Computed values

We ran HSE06 on the Mg-Zn pair (MgAl–ZnAl) in wurtzite aluminum nitride (P63mc, hexagonal) (charge +1, spin 3/2, about C1 symmetry, nucleus: Al with 4 N at 1.87 to 1.91 Å, 1.91 Å from the atom with the most spin) (remark: the ground state is unsure) and found that its e²qQ/h of ²⁷Al is 5.43 MHz, its asymmetry parameter of the electric-field-gradient (EFG) tensor is 0.29, its ∫(ρ↑ − ρ↓) dV over the atom's Voronoi cell is -0.003 electrons, its local s-channel spin population (PAW-sphere projection) is -0.003 electrons, its p-orbital spin population in the atom's PAW sphere is -0.004 electrons and its d-orbital spin population in the atom's PAW sphere is 0.004 electrons.

We ran r²SCAN on HSE06 geometries on Mo replacing Al (MoAl) in α-alumina (R-3c, rhombohedral) (charge +1, spin 1, about C1 symmetry, nucleus: Al with 6 O at 1.85 to 1.97 Å, 3.29 Å from the atom with the most spin) and found that its e²qQ/h of ²⁷Al is 2.04 MHz and its ∫(ρ↑ − ρ↓) dV over the atom's Voronoi cell is 0.005 electrons.